DFT results

With r2SCAN meta-GGA, we obtain for Rb2AuF5 (space group P4/mmm) (remark: without LO-TO splitting) a maximum zone-center phonon frequency (no LO-TO splitting) of 560 1/cm.
With HSE06 hybrid DFT, we obtain for ditantalum silicide (space group No. 140) (under biaxial strain of -1.2% in the (110) plane) (remark: without LO-TO splitting) a maximum zone-center phonon frequency (no LO-TO splitting) of 462 1/cm.
With rVV10, we obtain for Ge4SF6 (space group No. 146) (P = 1.5 GPa) (remark: without LO-TO splitting) a maximum zone-center phonon frequency (no LO-TO splitting) of 428 1/cm.
With r2SCAN meta-GGA, we obtain for ilmenite-type ZnTiO3 (space group R-3) (+2.4% biaxial strain in the (0001) plane, other dimensions held) (remark: without LO-TO splitting) a maximum zone-center phonon frequency (no LO-TO splitting) of 665 1/cm.
With PET-OMat-S (machine-learned potential), we obtain for CrB3 (space group No. 166) (remark: without LO-TO splitting) a maximum zone-center phonon frequency (no LO-TO splitting) of 960 1/cm.
Calculations on lithium platinate (space group No. 12) (ε_[100] = +1.5%, uniaxial) with GGA-PBEsol (remark: without LO-TO splitting) yield a maximum zone-center phonon frequency (no LO-TO splitting) of 593 1/cm.
Calculations on Hg2Zn3S2Te3 (space group No. 160) (under biaxial strain of +1% in the (10-10) plane) with PET-OMat-S (machine-learned potential) (remark: without LO-TO splitting) yield a maximum zone-center phonon frequency (no LO-TO splitting) of 293 1/cm.
With r2SCAN meta-GGA, we obtain for CsTiO6Cl (space group No. 149) (under biaxial strain of +2.4% in the (0001) plane) (remark: without LO-TO splitting) a maximum zone-center phonon frequency (no LO-TO splitting) of 735 1/cm.
With r2SCAN meta-GGA, we obtain for SrZnTeO5 (space group No. 15) (remark: without LO-TO splitting) a maximum zone-center phonon frequency (no LO-TO splitting) of 792 1/cm.
With r2SCAN meta-GGA, we obtain for RbCsMgBrCl3 (space group No. 107) (+3% biaxial strain in (001), no Poisson relaxation) (remark: without LO-TO splitting) a maximum zone-center phonon frequency (no LO-TO splitting) of 278 1/cm.
With GGA-PBEsol, we obtain for Mo3N (space group No. 187) (remark: without LO-TO splitting) a maximum zone-center phonon frequency (no LO-TO splitting) of 544 1/cm.
With MACE-MPA-0 (machine-learned potential), we obtain for LaGaSe2 (space group No. 4) (under biaxial strain of +1% in the (001) plane) (remark: without LO-TO splitting) a maximum zone-center phonon frequency (no LO-TO splitting) of 185 1/cm.